Simulation summary

PBEsol predicts that Al2InNiAu2Ti3 in Amm2 has a formation energy from the elements of -0.47 eV/atom. HSE06 predicts that Cu2Ta in I4/mmm has a formation energy from the elements of 0.16 eV/atom.